Task: estimate the HSE result for Ga substituting for Si in HfWSi (space group Pnma) (1 in 8).
Answer: DOS within ~0.4 eV of EF 0.280 states/eV per atom

Task: estimate the HSE result for Al replacing Zn in Cu2Sc3Zn3 (space group #189) (1 in 9).
Answer: substitution energy -0.37 eV

Task: estimate the LAK result for Ag replacing Ta in cubic pyrochlore Ca2O7Ta2 (1 in 8).
Answer: theoretical maximum bandgap in the neighbourhood of the Fermi energy 2.952 eV and theoretical gap between the highest occupied and lowest unoccupied levels 0.000 eV

Q: What does GGA-PBEsol give for Bi4Ir4S3Te (space group #146)?
A: The atomic volume is 20.3 Å3/atom.

Q: What does DD-r2SCANH give for palmierite-type Ba3Nb2O8 (space group #166)?
A: The theoretical maximum bandgap in the neighbourhood of the Fermi energy is 7.511 eV and the theoretical gap between the highest occupied and lowest unoccupied levels is 7.511 eV.

Task: estimate the LDA result for AgInSe3Sn (space group #63).
Answer: conduction-band effective mass 0.24 mₑ

Task: estimate the HISS result for an AgAuCaSr(110) slab (space group #216) (5.2 Å film) (remark: doubtful: it includes the strain energy of another functional's geometry).
Answer: surface energy σ 0.43 J/m²

Q: What does GGA-PBEsol give for a ScTi3(001) slab (space group #59) (15.7 Å film)?
A: The DOS within ~0.2 eV of EF is 1.335 states/eV per atom.

Task: estimate the r²SCAN result for a neutral Si-on-Ge antisite defect in GeSi7 (space group #51) (32-atom cell).
Answer: average outward movement of the atoms coordinating the defect site -0.035 Å and maximum displacement of a host atom from its unrelaxed position 0.036 Å

Q: What does SOGGA give for Cu replacing Pd (site 1 of 3) in Ca6Pd5 (space group #12) (1 in 15)?
A: The substitution energy is 1.23 eV.

Q: What does r²SCAN give for Cd replacing Cu in BC4CuN4 (space group #215) (1 in 4)?
A: The a-axis length is 5.457 Å, the mean distance between the dopant and its 4 nearest neighbours is 2.164 Å and the change in cell volume per atom is 4.062 %.

Task: estimate the LDA result for a B2 SbTh(110) slab (16.2 Å film) (remark: doubtful: it includes the strain energy of another functional's geometry).
Answer: surface energy σ 0.98 J/m²

Q: What does LDA give for Pd replacing Rh in CaMg8Rh4 (space group #139) (25% Pd) (remark: doubtful: the average over energy may be far from the value at the Fermi level itself, and can even change the other way)?
A: The DOS within ~0.4 eV of EF is 0.449 states/eV per atom.

Task: estimate the r²SCAN result for a Ni4Pt7(100) slab (space group #2) (9.1 Å film).
Answer: net magnetization 0.60 Bohr magnetons per atom

Q: What does mBEEF give for neutral interstitial Tl in F6GaNiTl (space group #149) (27-atom cell, from the pure elements) (remark: doubtful: it includes the strain energy of another functional's geometry)?
A: The ΔEf is 1.76 eV.

Task: estimate the GGA-PBEsol result for a Se3Ta2(010) slab (space group #11) (5.0 Å film).
Answer: surface energy σ 0.93 J/m²

Q: What does r2SCAN+rVV10 give for Ca replacing Ti in 1T-S2Ti (1 in 9)?
A: The substitution energy is 2.23 eV.

Q: What does r²SCAN give for the (001) surface of CaMgGe (space group Pnma) (4.1 Å film)?
A: The conduction band minimum below the vacuum level is 2.08 eV.

Q: What does PET-OMAD-S (machine-learned potential) give for TaW2 (space group #11)?
A: The atomic volume is 16.3 Å3/atom.

Q: What does GGA-PBEsol give for N2SbU2 (space group #164)?
A: The DOS within ~0.4 eV of EF is 1.772 states/eV per atom, the electron spin polarization in an energy window around EF is 60.18 % and the maximum site-projected spin moment is 1.089 μ_B.

Task: estimate the SG4 result for a CdK2P2Rb2(11-20) slab (space group #166) (8.7 Å film) (remark: doubtful: it includes the strain energy of another functional's geometry).
Answer: surface energy σ 0.26 J/m²

Q: What does WC give for an AuGa2LaPt(110) slab (space group #129) (6.6 Å film)?
A: The DOS within ~0.2 eV of EF is 0.694 states/eV per atom.

Q: What does r²SCAN give for Fe replacing Ge in GeNbO6Sc (space group #102) (12.5% Fe)?
A: The total magnetic moment per cell is 4 μ_B and the maximum site-projected spin moment is 3.252 μ_B.

Q: What does r²SCAN give for Ge substituting for Sn in Na2CdSnTe4 (space group I-4) (1 in 4)?
A: The a-axis length is 7.240 Å, the c-axis length is 11.52 Å, the mean distance between the dopant and its 4 nearest neighbours is 2.596 Å and the change in cell volume per atom is -1.530 %.